Calculated properties

Formula & Space group & Case & Functional & Result \\
\hline
Ir$_2$Os$_3$Si$_4$Zn & No. 166 & compare: mixture & RPBE against the same mixture relaxed again & RPBE reaction energy for formation from the competing phases 89 meV/atom \\
HfO$_6$Th$_2$ & No. 71 & - & r²SCAN+rVV10 & total magnetic moment per atom 0.00 μ_B/atom \\
Be$_8$Cu$_3$Si & No. 160 & - & DFT (r2SCAN) & E$_{form}$ -0.04 eV per atom \\
Pb2(PO4)I & P21/c & - & DFT (r2SCAN) & total magnetic moment per atom 0.00 μ_B/atom \\
Ge$_2$O$_{12}$Sr$_4$TiZr & No. 154 & - & DFT (r2SCAN) & modulus of rigidity (G) 119 GPa; E-modulus 295 GPa \\
PtRhO4 & P2/m & - & DFT (r2SCAN) & bulk elastic modulus 230 GPa \\
COS & No. 160 & (10$\bar{1}$4)-oriented surface & r²SCAN+rVV10 & surface energy γ 0.16 J/m^2 \\
H$_3$O$_{13}$SbTe$_3$ & No. 160 & - & DFT (r2SCAN) & E$_{form}$ -1.07 eV per atom \\
AsHf$_7$Sc$_6$Te$_{31}$Ti$_3$ & No. 156 & - & DFT (r2SCAN) & density ρ 6.38 g/cm3; energy relative to competing phases 56 meV/atom; atomization energy per atom 4.24 eV per atom; D(E$_F$) 0.30 per eV per atom \\
CHfN$_2$Zr$_2$ & No. 71 & - & DFT (r2SCAN) & cell volume per atom 12.2 Å³ per atom \\
Al$_2$O$_4$Zn spinel & - & - & G0W0 with spin-orbit coupling & calculated bandgap energy 7.21 eV \\
A15 GeNb$_3$ & - & neutral point defect V$_\text{Nb}$ & DFT (r2SCAN) & vacancy-induced Δμ$_{tot}$ 0.00 Bohr magnetons \\